Simulation summary

Rb2W2O3(O2)4·3H2O (P-1) by r²SCAN => compression modulus 25 GPa